First-principles data

Task: estimate the LDA result for TiZrGe2 [Cmmm] (at 5 GPa).
Answer: density of states within about 0.2 eV of the Fermi level 0.496 states/eV per atom and mean Fermi velocity 3.476 10⁵ m/s

Task: estimate the PBEsol result for beta-Sc.
Answer: density of states within about 0.2 eV of the Fermi level 2.524 states/eV per atom, mean Fermi velocity 2.335 10⁵ m/s and energy relative to the hcp structure 111.2 meV/atom

Q: What does PBE give for CuO2 [Cmcm]?
A: The density of states within about 0.2 eV of the Fermi level is 0.982 states/eV per atom.

Task: estimate the PBEsol result for Co5Fe4Ni [Cmmm].
Answer: density of states within about 0.2 eV of the Fermi level 0.984 states/eV per atom, spin polarisation near the Fermi level -63.12 % and largest spin moment on one atom 2.560 μB

Q: What does PBEsol give for Pb5C3Ge2 [P3m1] (at 0.5 GPa)?
A: The density of states within about 0.2 eV of the Fermi level is 0.274 states/eV per atom.

Task: estimate the PBE result for GaAl2 [C2/c] (at 4 GPa).
Answer: density of states within about 0.2 eV of the Fermi level 0.368 states/eV per atom

Q: What does r2SCAN give for LaNi2Sn2 [I4/mmm] (at 4 GPa)?
A: The density of states within about 0.2 eV of the Fermi level is 0.734 states/eV per atom.

Q: What does PBE give for Se4SiZr [P-4m2]?
A: The density of states within about 0.2 eV of the Fermi level is 0.177 states/eV per atom.

Q: What does SCAN give for Cr3Si [Pm-3n]?
A: The density of states within about 0.2 eV of the Fermi level is 0.682 states/eV per atom.

Q: What does r2SCAN give for MoOS [P4/nmm] (remark: doubtful: it relaxed to a cell whose proportions differ from the given one's by over 8%)?
A: The density of states within about 0.2 eV of the Fermi level is 0.513 states/eV per atom.

Q: What does LDA give for DyY [P-6m2]?
A: The density of states within about 0.2 eV of the Fermi level is 5.871 states/eV per atom, the mean Fermi velocity is 0.775 10⁵ m/s, the spin polarisation near the Fermi level is -73.38 % and the largest spin moment on one atom is 4.603 μB.

Q: What does rev-vdW-DF2 give for Ge2InSbTe5 [P3m1] (-0.8% uniaxial strain parallel to [1-100])?
A: The density of states within about 0.2 eV of the Fermi level is 0.330 states/eV per atom, the energy relative to the unstrained cell is 0.295 meV/atom and the uniaxial stress, positive in tension is -0.362 GPa.

Task: estimate the PBE result for HfTlAlBi2 [P-4m2] (-2.4% biaxial strain in the (100) plane).
Answer: density of states within about 0.2 eV of the Fermi level 0.725 states/eV per atom, energy relative to the unstrained cell 6.161 meV/atom and mean in-plane stress, positive in tension -1.317 GPa

Task: estimate the PBE result for As4CdGeP2 [P-6m2] (under an applied pressure of 12 GPa).
Answer: density of states within about 0.2 eV of the Fermi level 0.288 states/eV per atom

Q: What does PBE give for Sr2CuO3 [Immm] (on the lattice of Sr2PdO3)?
A: The density of states within about 0.2 eV of the Fermi level is 0.128 states/eV per atom.

Task: estimate the optB88-vdW result for Ge4LiYZn4 [P4mm].
Answer: density of states within about 0.2 eV of the Fermi level 0.210 states/eV per atom